Calculated properties

formula & space group & theory & remark & formation energy [eV per atom] \\
\hline
Ni5Pd4Co7 & Pmm2 & GGA-PBEsol & - & 0.07 \\
MnLi3O4 & Pmn2_1 & SOGGA & - & -1.89 \\
AlNi5 & Pmmn & r²SCAN & - & -0.25 \\
AsP2S6 & P-31m & PBEsol+D3(BJ) & - & -0.26 \\
V2KBr3Cl3 & Cm & MS-PBEl & doubtful: it includes the strain energy of another functional's geometry & -1.42 \\
Hg2As3Br & C2/c & r2SCAN+D3(BJ) & doubtful: it includes the strain energy of another functional's geometry & -0.25 \\
RaAg2SnS4 & I222 & GGA-PBEsol & - & -0.77 \\
Al8Rh2NiCoIr2 & Imm2 & GGA-PBEsol & - & -0.76 \\
CuRbCl3 & I4/mcm & BEEF-vdW & doubtful: it includes the strain energy of another functional's geometry & -1.25 \\
Cd6SSe2Te3 & Cm & LDA & doubtful: it includes the strain energy of another functional's geometry & -0.41 \\
AgPdSrBa & F-43m & LDA & doubtful: it includes the strain energy of another functional's geometry & -0.31 \\
In6AlN7 & R3m & vdW-DF-cx & doubtful: it includes the strain energy of another functional's geometry & -0.32 \\